SmNi9In2 (P4/mbm): calculated and measured properties

Lattice constant a: experiment: 8.236 Å (YNi9In2 type) | calculated: GGA-PBE 8.245 Å
Lattice constant c: experiment: 4.83 Å (YNi9In2 type) | calculated: GGA-PBE 4.855 Å